{"compound": "interstitial H near the interface of pseudomorphic In0.5Ga0.5P on GaAs(001)", "system": "5.3 Å into the In0.5Ga0.5P from interface 1, bonded to 1 P at charge +1, bonded to 1 Ga at charge -1", "method": "DFT-HSE06", "remark": "one site in one model; this method missed its lab check", "115In isotropic hyperfine interaction at the main spin-bearing atom, charge state 0 [MHz]": 2648.2}